DFT (PBEsol) gives a 2-atom Au cluster on bare RuAl(110) (lowest flat-lying form) a shortest Au-Au bond length in the cluster of 2.83 angstrom, a nearest-neighbor distance to a surface Al atom of 2.56 angstrom, a Bader net charge on the supported cluster (positive = electron-deficient) of -0.93 e, a cluster net spin magnetic moment from Hirshfeld analysis of 0.0 Bohr magnetons and an adhesion energy from a single-point free-cluster reference at the supported geometry (positive if bound) of 5.31 eV.
r2SCAN+rVV10 predicts that a 6-atom Au cluster on bare CoSi2(111), ending in a Si-Co-Si trilayer (lowest flat-lying form) has a shortest Au-Au bond length in the cluster of 2.78 angstrom, a nearest-neighbor distance to a surface Si atom of 2.51 angstrom, a Bader net charge on the supported cluster (positive = electron-deficient) of -1.89 e, a cluster net spin magnetic moment from Hirshfeld analysis of 0.0 Bohr magnetons and an adhesion energy from a single-point free-cluster reference at the supported geometry (positive if bound) of 10.98 eV.
r2SCAN+rVV10 gives gold cluster (n = 4) on a monolayer MoSe₂ support (lowest-energy 2D structure, lying flat) (remark: the flat form isn't level) a shortest Au-Au bond length in the cluster of 2.66 angstrom, a nearest-neighbor distance to a surface Se atom of 2.60 angstrom, a Bader net charge on the supported cluster (positive = electron-deficient) of -0.12 e, a cluster net spin magnetic moment from Hirshfeld analysis of 0.0 Bohr magnetons and an adhesion energy from a single-point free-cluster reference at the supported geometry (positive if bound) of 1.89 eV.